Simulation summary

Compound  System  Method  Remark  Combined contribution of all arsenic atoms to the net spin magnetisation [electrons]  Combined contribution of all gallium atoms to the net spin magnetisation [electrons]  Combined contribution of all nitrogen atoms to the net spin magnetisation [electrons]
ZB gallium monoarsenide  complex of a Ga-on-As antisite defect and N incorporated on the As sublattice, defect charge 0, total spin 1, approximate point group Cs  DD-PBE0 on HSE06 geometries  the ground state is unsure  0.73  1.27  0.00